First-principles data

r2SCAN+rVV10 predicts that hexagonal AgCs3Te [P63/m] (-1% axial strain in the [0001] direction) (remark: doubtful) has an electronic density of states near the Fermi level (within about 0.2 eV) of 0.351 states/eV per atom.

DFT (LDA) predicts that triclinic Hg2I4BrCl [P1] has a cell volume per atom of 34.7 Å3/atom.

hybrid DFT (HSE06) gives K2NiF4-type Rb2ZnF4 [I4/mmm] a calculated smallest direct gap of 7.798 eV.

WC gives tetragonal PtTi2 [I4/mmm] an electronic density of states near the Fermi level (within about 0.2 eV) of 0.603 states/eV per atom and an average Fermi velocity of 4.655 10⁵ m/s.

As measured, Lu2O3 (cubic, Ia-3) has a formation enthalpy of -1878.2 kJ/mol (298 K). DFT-PBEsol predicts that orthorhombic lutetia (Lu2O3) [Pnma] has an E_f of -3.52 eV per atom.

optPBE-vdW gives tetragonal ordered Cs1.5Rb0.5Se [P-4m2] (remark: without LO-TO splitting) a highest optical phonon frequency at Γ of 103 cm^-1.

SG4 gives monoclinic HgTl2Te2 [P21/m] an electronic density of states near the Fermi level (within about 0.2 eV) of 0.427 states/eV per atom.

rVV10 predicts that monoclinic Bi3SbS3Te3 [Pm] has a cell volume per atom of 31.0 Å3/atom.

Experiment gives unstrained TiO2 (brookite, Pbca) a band gap of 3.0 eV. vdW-DF3-opt1 gives brookite TiO2 [Pbca] (+0.8% uniaxial strain along [001]) a calculated smallest direct gap of 2.355 eV.

hybrid DFT (HSE06) gives Ni2PdIn [P4/mmm] (remark: doubtful: it relaxed to a cell whose proportions differ from the given one's by over 8%) an E_f of -0.35 eV per atom.

DFT (r2SCAN) gives tetragonal Nb2Ge3 [I4/mmm] (with the lattice vectors of W2Ge3) a basal-plane resistivity due to electron-phonon scattering at room temperature of 62.10 μΩ-cm, a phonon contribution to the c-axis resistivity at room temperature of 23.84 μΩ-cm, an electron-phonon coupling constant λ of 0.648 and a mean free path of electrons at room temperature of 4.574 nm.

DFT (r2SCAN) gives trigonal Pb3Ge2Sn [P3m1] an E_f of 0.24 eV per atom.